We ran r2SCAN+rVV10 on a surface Zn atom (bonded to 3 F and O; 1.4 Å below the surface's top heavy atom; one of 4 alike) of fluorinated wurtzite ZnO(10-10), with 11.9 F per nm² (remark: the surface is metastable, as it has a lower form) and found that its shortest Zn–F bond length is 1.92 Å, its length of the longest zinc–fluorine bond is 2.08 Å and its bond length d(Zn-O) is 2.01 Å.